DFT results

formula; symmetry; system; theory; remark; result
tetragonal CdCs3Cl5; No. 140; (101) facet, outermost layer half a layer of Cl, subsurface Cs; r2SCAN+rVV10; -; γ_surf 0.24 J m⁻²
orthorhombic ZnDy2S4; No. 62; point defect S_i, in the growth that favours it most; r2SCAN with HSE06 band edges; further charges may be stable; "E_form at the VBM (q = +4) -0.41 eV; E_form at the VBM (q = +3) -0.20 eV; E_form at the VBM (q = +2) -0.01 eV; E_form at the VBM (q = +1) 0.42 eV; E_form at the VBM (q = 0) 0.85 eV; E_form at the VBM (q = -2) 5.05 eV"
Rb2Mg5As4; Cmcm; As vacancy, site 8f at 0 0.27 0.1; r2SCAN+rVV10 with HSE06 band edges; -; "0–0 transition energy for electron capture starting from charge state +2 1.69 eV; Franck–Condon relaxation energy on electron trapping by the +2 charge state 0.36 eV; average phonon energy ⟨ħω⟩ for electron trapping at a defect of charge +2 26 meV; lower bound on the Huang–Rhys factor S for electron capture in charge state +2 14.1; classical barrier height E_b for radiationless electron capture at defect charge +2 1.22 eV; emission maximum assuming radiative electron capture by a center of charge +2 1.33 eV"
tetragonal MgP2; No. 96; (101) facet, outermost layer Mg (out of MgP), subsurface P (out of MgP) and P, from the bulk band edges; hybrid DFT (HSE06); -; ionisation energy 5.41 eV